First-principles data

At the r2SCAN+rVV10 level, the (010) Na2CrF4 surface (#14) (film thickness 4.7 Å) shows an electron affinity of 1.31 eV.
According to PBEsol+D3(BJ), a two-dimensional (2D) nanosheet of ordered GaSe0.5S0.5 (#8) (1L) (remark: doubtful) has an electron affinity of 3.71 eV.
According to HSE, the (100) Cd2HgTe3 surface (#31) (film thickness 6.9 Å) has an electron affinity of 3.67 eV.
According to r²SCAN, the (100) K2CaBr4 surface (#12) (film thickness 18.3 Å) has an electron affinity of 1.31 eV.
At the LAK level, a neutral O monovacancy (VO) (next to 3 Pd) in a sheet of Pd2GeO6 (supercell of 27 atoms) (remark: doubtful) shows an electron affinity of 6.91 eV.
At the r²SCAN level, the (11-20) surface of CsGaBiH (P3m1) (13.6 Å film) shows an electron affinity of 2.36 eV.
According to SOGGA, the (100) Na3AuO2 surface (#136) (film thickness 9.7 Å) has an electron affinity of 1.88 eV.
At the r2SCAN+rVV10 level, the (010) LaCoC2 surface (#9) (film thickness 10.8 Å) shows an electron affinity of 2.86 eV.